Calculated properties

HSE06@PBE gives alarsite (AlAsO₄) a calculated band gap of 6.0 eV. HSE06@PBE predicts that Ca₂AsCl in P3m1, No. 156 (+1.5% biaxial strain in the (0001) plane) has a calculated band gap of 2.4 eV.